First-principles data

We ran PBEsol on neutral V(Al) (site 2 of 3) in ordered Ga0.5Al0.5As (space group No. 156) (48-atom cell) and found that its mean outward NN displacement Δr around the defect is -0.201 Å and its largest host-atom relaxation distance is 0.277 Å.